crystal, system, method, shortest nonbonded distance from adsorbate C to surface H [Å]
"CpH adsorbed on hydroxylated α-Al2O3(0001), with 15.3 bridging OH per nm²", 0.73 intact molecules per nm², r²SCAN+rVV10, 2.27